DFT results

compound & symmetry & case & method & result \\
\hline
Na3TeH & P63/mmc & As substituting for Te, 1 in 6 & r2SCAN meta-GGA & a-axis lattice constant 6.626 Å; cell parameter along the c axis 5.473 Å; average distance from the dopant site to its 12 nearest neighbors 3.308 Å; volumetric strain based on volume per atom -1.314 % \\
Zr14ReTe12 & I4/m, no. 87 & - & r2SCAN meta-GGA & a-axis lattice constant 10.80 Å; cell parameter along the c axis 11.59 Å \\
Na2LiRhH6 & P-3m1 & Ca substituting for Na, 1 in 6 & r2SCAN meta-GGA & a-axis lattice constant 5.139 Å; cell parameter along the c axis 4.943 Å; average distance from the dopant site to its 9 nearest neighbors 2.484 Å; volumetric strain based on volume per atom -1.924 % \\
Ca3Au4Zn2In2 & P-3m1 & - & r2SCAN meta-GGA & a-axis lattice constant 4.598 Å; cell parameter along the c axis 13.79 Å \\
CdZn3Se2Te2 & P3m1, no. 156 & Hg_Cd center, substitution level 1/4 & r2SCAN meta-GGA & a-axis lattice constant 4.225 Å; cell parameter along the c axis 14.05 Å; average distance from the dopant site to its 4 nearest neighbors 2.738 Å; volumetric strain based on volume per atom 0.064 % \\
Hf6NiGa2 & P-62m, no. 189 & - & r2SCAN meta-GGA & a-axis lattice constant 7.696 Å; cell parameter along the c axis 3.345 Å \\
tetragonal zircon BiVO4 & - & Nb_V center, substitution level 1/6 & r2SCAN meta-GGA & a-axis lattice constant 7.329 Å; cell parameter along the c axis 6.501 Å; average distance from the dopant site to its 4 nearest neighbors 1.840 Å; volumetric strain based on volume per atom 1.623 % \\
WV2O6 & P42/mnm & Au substituting for W, 1 in 4 & r2SCAN meta-GGA & a-axis lattice constant 4.622 Å; cell parameter along the c axis 8.948 Å; average distance from the dopant site to its 6 nearest neighbors 2.226 Å; volumetric strain based on volume per atom 0.956 % \\